hexagonal manganese monoantimonide by the RPA on a reaction (on r2SCAN's orbitals) -> −ΔE_RPA for N2 uptake 0.92 eV per molecule